Computed values

Task: estimate the HSE result for a vacant Ge site near the boundary between HfO₂ and a Ge(001) substrate (3.2 Å into the Ge from interface 1, the upper (001) face of Ge against HfO2, at a site bonded to 4 Ge) (remark: one site in one model; one charge is only metastable; includes a wider rearrangement of the stack; not converged with the cell's size; this method missed its lab check).
Answer: defect level for the vertical transition from charge -2 to -1, measured from the germanium valence band edge 0.62 eV, Franck-Condon relaxation energy in charge state -1 after the vertical transition from -2 0.14 eV and mass-weighted displacement ΔQ between charge states -1 and -2 3.3 amu^½ Å

Q: What does HSE give for a vacant Ge site near the boundary between GeO₂ and a Ge(001) substrate (8.4 Å into the Ge from interface 2, at a site bonded to 4 Ge) (remark: one site in one model; not converged with the cell's size; this method missed its lab check)?
A: The defect level for the vertical transition from charge 0 to -1, measured from the germanium valence band edge is 0.12 eV, the Franck-Condon relaxation energy in charge state -1 after the vertical transition from 0 is 0.09 eV, the defect level for the vertical transition from charge -1 to 0, measured from the germanium valence band edge is -0.07 eV, the Franck-Condon relaxation energy in charge state 0 after the vertical transition from -1 is 0.10 eV and the mass-weighted displacement ΔQ between charge states 0 and -1 is 2.8 amu^½ Å.